* V₅Rh₆Si (space group Immm): r²SCAN V 3d partial density of states at the Fermi level per eV per V atom 0.57, Rh 4d partial density of states at the Fermi level per eV per Rh atom 0.18, Si 3p partial density of states at the Fermi level per eV per Si atom 0.059
* Mg3Pt2Cu (space group Cmmm): r²SCAN Pt 5d partial density of states at the Fermi level per eV per Pt atom 0.20, Cu 3d partial density of states at the Fermi level per eV per Cu atom 0.087
* TaWGe (space group P6̄2m): r²SCAN Ta 5d partial density of states at the Fermi level per eV per Ta atom 0.28, W 5d partial density of states at the Fermi level per eV per W atom 0.47, Ge 4s partial density of states at the Fermi level per eV per Ge atom 0.008, Ge 4p partial density of states at the Fermi level per eV per Ge atom 0.063
* YCoNiB₂ (space group I4̄m2): r²SCAN Y 4d partial density of states at the Fermi level per eV per Y atom 0.71, Co 3d partial density of states at the Fermi level per eV per Co atom 0.51, Ni 3d partial density of states at the Fermi level per eV per Ni atom 0.29, B 2p partial density of states at the Fermi level per eV per B atom 0.22